DFT results

RPBE on rescaled rev-vdW-DF2 geometries predicts that substitutional P on one Si site 3.1 Å below the Si-terminated C54-TiSi2(111) surface (shortest axis a, longest axis c) (remark: the same calculation in rev-vdW-DF2 missed its lab check on pure metals; the clean surface is partly reconstructed) has an E_form(P_Si) with respect to PH3(g) − 3/2 H2(g) and solid Si of -0.07 eV and a ΔE_seg (this site minus the equivalent site at 4.4 Å depth) of 0.05 eV. r2SCAN+rVV10 on rescaled rev-vdW-DF2 geometries predicts that substitutional Cu at a site 0.7 Å below the Ru(10-10) surface (remark: the same calculation in rev-vdW-DF2 missed its lab check on pure metals) has an energy to replace one ruthenium atom with copper using the elemental solids as reservoirs of 0.25 eV and a ΔE_seg (this site minus the equivalent site at 4.6 Å depth) of -0.60 eV. RPBE on rescaled rev-vdW-DF2 geometries predicts that substitutional Si at a site 1.2 Å below the Rh(110) surface (remark: the same calculation in rev-vdW-DF2 missed its lab check on pure metals) has an energy to replace one rhodium atom with silicon using the elemental solids as reservoirs of -1.72 eV and a ΔE_seg (this site minus the equivalent site at 5.2 Å depth) of -0.38 eV. r2SCAN+rVV10 on rescaled rev-vdW-DF2 geometries predicts that Sn_Pd in the outermost atomic layer of Pd(111) (remark: the same calculation in rev-vdW-DF2 missed its lab check on pure metals) has an energy to substitute tin for palladium, with solid α-tin and solid palladium as reservoirs of -2.79 eV and a ΔE_seg (this site minus the equivalent site at 4.5 Å depth) of -0.41 eV. BEEF-vdW on rescaled rev-vdW-DF2 geometries predicts that Br_Si in tetragonal MoSi2(110) (Mo/Si termination, site depth 2.3 Å) (remark: the same calculation in rev-vdW-DF2 missed its lab check on pure metals) has an E_sub (Br from HBr(g) − ½H2(g), Si to Si(s)) of 4.15 eV and a ΔE_seg (this site minus the equivalent site at 4.5 Å depth) of -0.26 eV. r2SCAN+rVV10 on rescaled rev-vdW-DF2 geometries predicts that Cu substituting for one Ti atom at a depth of 4.2 Å in Al-terminated γ-TiAl(110) (orientation given in four-atom-cell notation) (remark: the same calculation in rev-vdW-DF2 missed its lab check on pure metals; the slab may have a lower magnetic state) has an energy to replace one titanium atom with copper using the elemental solids as reservoirs of 0.65 eV. r2SCAN+rVV10 on rescaled rev-vdW-DF2 geometries predicts that Ta_Si in CoSi2(111) (Si-terminated, top-plane site) (Ta moves off-site on relaxation) (remark: the same calculation in rev-vdW-DF2 missed its lab check on pure metals; the thin clean slab is slightly more stable with its upper planes slid) has an energy to replace one silicon atom with tantalum using the elemental solids as reservoirs of 1.00 eV and a ΔE_seg (this site minus the equivalent site at 6.1 Å depth) of 0.34 eV. BEEF-vdW on rescaled rev-vdW-DF2 geometries gives Cu in place of one Al atom in the top plane of the Al/Ir-terminated IrAl(110) surface (remark: the same calculation in rev-vdW-DF2 missed its lab check on pure metals) an energy to replace one aluminum atom with copper using the elemental solids as reservoirs of 1.99 eV and a ΔE_seg (this site minus the equivalent site at 4.4 Å depth) of 0.01 eV. RPBE on rescaled rev-vdW-DF2 geometries gives Cu in place of one Al atom in the top plane of the Al-terminated θ-CuAl2(001) surface (remark: the same calculation in rev-vdW-DF2 missed its lab check on pure metals) an energy to replace one aluminum atom with copper using the elemental solids as reservoirs of 0.19 eV and a ΔE_seg (this site minus the equivalent site at 4.7 Å depth) of -0.06 eV. BEEF-vdW on rescaled rev-vdW-DF2 geometries gives Cu substituting for one Si atom at a depth of 1.4 Å in Si-terminated RhSi(011) (MnP structure) (unit cell with b < a < c) (remark: the same calculation in rev-vdW-DF2 missed its lab check on pure metals) an energy to replace one silicon atom with copper using the elemental solids as reservoirs of 2.24 eV and a ΔE_seg (this site minus the equivalent site at 4.2 Å depth) of -0.08 eV. rev-vdW-DF2 predicts that substitutional B at a site 2.5 Å below the Mo(111) surface (remark: this method missed its lab check on pure metals) has an E_form(B_Mo) with respect to BH3(g) − 3/2 H2(g) and solid Mo of -0.06 eV and a ΔE_seg (this site minus the equivalent site at 5.2 Å depth) of -1.16 eV. r2SCAN+rVV10 on rescaled rev-vdW-DF2 geometries predicts that substitutional Ni at the Nb site 3.3 Å below the Si-terminated NbSi2(10-12) surface (remark: the same calculation in rev-vdW-DF2 missed its lab check on pure metals) has a substitutional defect formation energy E_f (μ_Ni from ferromagnetic bulk Ni, μ_Nb from bulk Nb) of 2.01 eV and a ΔE_seg (this site minus the equivalent site at 4.1 Å depth) of -0.65 eV.